First-principles data

Q: What does r²SCAN+rVV10 give for neutral Sb on the Ge site (6-fold site) in ordered GeSb$_{2}$S$_{0.5}$Te$_{3.5}$ (Cm, #8) (42-atom simulation cell)?
A: The mean outward shift of the defect site's first shell of neighbours is 0.071 Å and the largest shift of a host atom is 0.142 Å.

Task: estimate the r²SCAN result for a neutral Sn vacancy in Si3Ge2Sn (I-4m2) (30-atom cell).
Answer: mean outward shift of the defect site's first shell of neighbours -0.439 Å and largest shift of a host atom 0.566 Å

Task: estimate the r²SCAN result for a neutral C vacancy (site 2 of 7) in C$_{7}$Hf$_{3}$Nb$_{3}$Ti (Cm, #8) (42-atom simulation cell).
Answer: mean outward shift of the defect site's first shell of neighbours 0.147 Å and largest shift of a host atom 0.157 Å

Q: What does r²SCAN give for a neutral Rb-on-K antisite in Rb2KAg3Sb2 (R-3m) (32-atom cell)?
A: The mean outward shift of the defect site's first shell of neighbours is 0.005 Å and the largest shift of a host atom is 0.013 Å.

Task: estimate the r²SCAN result for neutral Ni on the Ti site in CuNi$_{3}$Ti$_{2}$ (P-3m1, #164) (36-atom simulation cell) (remark: doubtful: the cell, or its vacuum, may be too small for this result).
Answer: mean outward shift of the defect site's first shell of neighbours -0.027 Å and largest shift of a host atom 0.814 Å

Q: What does GGA-PBEsol give for a neutral Sb vacancy (site 1 of 7) in AlIn$_{6}$Sb$_{7}$ (P1, #1) (28-atom simulation cell)?
A: The mean outward shift of the defect site's first shell of neighbours is -0.299 Å and the largest shift of a host atom is 1.050 Å.

Q: What does r²SCAN give for a neutral O vacancy (3-fold site) in Ni$_{4}$O$_{8}$Zn (R-3m, #166) (26-atom simulation cell) (remark: not the ground state)?
A: The mean outward shift of the defect site's first shell of neighbours is 0.052 Å and the largest shift of a host atom is 0.232 Å.

Q: What does GGA-PBEsol give for a neutral Y-on-Pt antisite (4-fold site) in Y2FePt3Ge4 (P-4m2) (30-atom cell)?
A: The mean outward shift of the defect site's first shell of neighbours is 0.202 Å and the largest shift of a host atom is 0.225 Å.

Q: What does r²SCAN give for neutral Te on the Se site (site 3 of 3) in Pb$_{6}$Se$_{5}$Te (Pmmm, #47) (24-atom simulation cell)?
A: The mean outward shift of the defect site's first shell of neighbours is 0.091 Å and the largest shift of a host atom is 0.104 Å.

Task: estimate the r²SCAN result for neutral La on the Mg site (next to 4 La, 4 Mg and 6 Zn) in ordered Mg$_{1.5}$Zn$_{1.5}$La (R3m, #160) (32-atom simulation cell).
Answer: mean outward shift of the defect site's first shell of neighbours 0.035 Å and largest shift of a host atom 0.150 Å

Q: What does r²SCAN give for a neutral Se vacancy (site 1 of 3) in Se$_{8}$Ti$_{5}$ (C2/m, #12) (26-atom simulation cell)?
A: The mean outward shift of the defect site's first shell of neighbours is 0.327 Å and the largest shift of a host atom is 0.355 Å.

Task: estimate the r²SCAN result for a neutral Zr vacancy (site 2 of 3) in ordered Zr$_{0.875}$Ti$_{0.125}$N (P4/mmm, #123) (32-atom simulation cell).
Answer: mean outward shift of the defect site's first shell of neighbours 0.058 Å and largest shift of a host atom 0.084 Å

Task: estimate the r²SCAN result for neutral Al on the Sb site (next to 4 Ga) in ordered Ga$_{0.8}$Al$_{0.2}$Sb (I-4, #82) (30-atom simulation cell).
Answer: mean outward shift of the defect site's first shell of neighbours -0.130 Å and largest shift of a host atom 0.143 Å

Q: What does r²SCAN give for a neutral Au vacancy in AuPd$_{2}$Sn (P4/mmm, #123) (32-atom simulation cell)?
A: The mean outward shift of the defect site's first shell of neighbours is -0.052 Å and the largest shift of a host atom is 0.107 Å.

Task: estimate the r²SCAN result for a neutral Ru vacancy (site 1 of 2) in Ca$_{2}$O$_{7}$Ru$_{2}$ (Imma, #74) (44-atom simulation cell).
Answer: mean outward shift of the defect site's first shell of neighbours 0.132 Å and largest shift of a host atom 0.384 Å

Task: estimate the r²SCAN result for a neutral Sn vacancy in HfNi6Sn (P4/mmm) (32-atom cell).
Answer: mean outward shift of the defect site's first shell of neighbours -0.079 Å and largest shift of a host atom 0.083 Å